DFT results

an O vacancy with added N near the interface of monoclinic HfO2(001) on amorphous SiO2, 0.2 Å into the monoclinic HfO2 from interface 1 | HSE (remark: one site in one model; shallow levels aren't counted; includes a wider rearrangement of the stack) | stable charge q for EF at the VBM of monoclinic HfO2 3 e | thermodynamically stable charge q with EF at EC of monoclinic HfO2 -1 e